* Cs2PdCl6 [No. 225]: r2SCAN+rVV10 E_f -1.5 eV per atom
* BaCoF4 [No. 121]: r²SCAN E_f -3.1 eV per atom
* LiFe3OsO8 [No. 8]: r²SCAN E_f -1.4 eV per atom
* HgWO4 [I41/amd]: r²SCAN E_f -1.6 eV per atom; vs lab value: HgWO4 (C2/c): formation enthalpy = -937 kJ/mol (298 K)
* Hf2TcRu [No. 225]: r²SCAN E_f -0.7 eV per atom
* LuAcWO6 [P21/m]: r²SCAN E_f -3.3 eV per atom
* FeSiO4 [No. 82]: r2SCAN+U E_f -2.0 eV per atom
* NaHPO3F [No. 9]: r2SCAN+rVV10 E_f -2.2 eV per atom
* Th2ZrS6 [P-62m]: r²SCAN E_f -2.1 eV per atom
* inverse trirutile Cr2MoO6: GGA-PBE E_f -2.0 eV per atom
* TiTaO4 [Cmmm]: r²SCAN E_f -3.1 eV per atom
* TlLu2AuSe4 [No. 166]: r2SCAN+rVV10 E_f -1.3 eV per atom